First-principles data

Crystal; Symmetry; Case; Method; Remark; Result; observed
ordered Li0.5Na0.5O; No. 123; -; DFT-PBE; -; "density of states within about 0.2 eV of the Fermi level 2.162 states/eV per atom; mean Fermi velocity 1.139 10⁵ m/s"; -
HfZrSi3; Cc; -; DFT-PBEsol; -; density of states within about 0.2 eV of the Fermi level 0.475 states/eV per atom; -
body-centered cubic gold; -; -; DFT-PBE; -; "density of states within about 0.2 eV of the Fermi level 0.292 states/eV per atom; mean Fermi velocity 13.73 10⁵ m/s; energy relative to the fcc structure 20.61 meV/atom; shear modulus (Hill average) 22.79 GPa; Young's modulus (Hill average) 64.98 GPa; Poisson's ratio (Hill average) 0.425"; "Au (Fm-3m): shear modulus 27 GPa (polycrystal, pure, annealed); Au (fcc (A1), Fm-3m): Poisson's ratio 0.424; Au (fcc, Fm-3m): Young's modulus 80 GPa (293 K)"
bismuth ferrite; No. 160; at p = 2.5 GPa; DFT (r2SCAN); -; "density of states within about 0.2 eV of the Fermi level 0.375 states/eV per atom; spin polarisation near the Fermi level -45.88 %"; -
BaSrTa2O6; No. 38; -; DFT-PBE; -; density of states within about 0.2 eV of the Fermi level 0.246 states/eV per atom; -
TaWMoRu; F-43m; +3% biaxial strain in the (001) plane; DFT-PBE; -; "density of states within about 0.2 eV of the Fermi level 0.868 states/eV per atom; mean Fermi velocity 3.454 10⁵ m/s; energy relative to the unstrained cell 39.87 meV/atom; mean in-plane stress, positive in tension 12.68 GPa"; -
InBNAs; No. 156; -; PW91; -; density of states within about 0.2 eV of the Fermi level 0.267 states/eV per atom; -
PbSnO2Se; I4mm; -; DFT-PBEsol; -; density of states within about 0.2 eV of the Fermi level 0.412 states/eV per atom; -
TaSnS4; -; 2D sheet, +0.75% in-plane uniaxial strain perpendicular to the shortest lattice vector; DFT (LDA); -; "density of states within about 0.2 eV of the Fermi level 0.419 states/eV per atom; energy relative to the unstrained cell 0.580 meV/atom; uniaxial stress, positive in tension 0.557 N/m"; -
Sn2WCrS8; -; 2D sheet, under an in-plane biaxial strain of +3%; DFT (r2SCAN); doubtful: the average over energy may be far from the value at the Fermi level itself, and can even change the other way; density of states within about 0.2 eV of the Fermi level 0.367 states/eV per atom; -
Ga4N3As; No. 156; +1.5% strain applied along the [1-100] axis; optB88-vdW; -; density of states within about 0.2 eV of the Fermi level 0.108 states/eV per atom; -
ordered W0.25Mo0.75N; No. 164; -2.25% [0001] uniaxial strain, lateral dimensions fixed; DFT-PBEsol; -; "density of states within about 0.2 eV of the Fermi level 0.353 states/eV per atom; energy relative to the unstrained cell 13.96 meV/atom; uniaxial stress, positive in tension -20.00 GPa"; -
Ti3Cu2Al2; No. 107; -; DFT (r2SCAN); -; density of states within about 0.2 eV of the Fermi level 0.635 states/eV per atom; -
ZrTaC2; No. 166; -; DFT (r2SCAN); -; "density of states within about 0.2 eV of the Fermi level 0.270 states/eV per atom; mean Fermi velocity 7.680 10⁵ m/s"; -
VNbO4; No. 65; -; DFT (r2SCAN); -; "density of states within about 0.2 eV of the Fermi level 0.405 states/eV per atom; spin polarisation near the Fermi level 82.25 %; largest spin moment on one atom 1.635 μB"; -
PtLi3Sn4; P2/m; -; DFT-PBEsol; -; density of states within about 0.2 eV of the Fermi level 0.396 states/eV per atom; -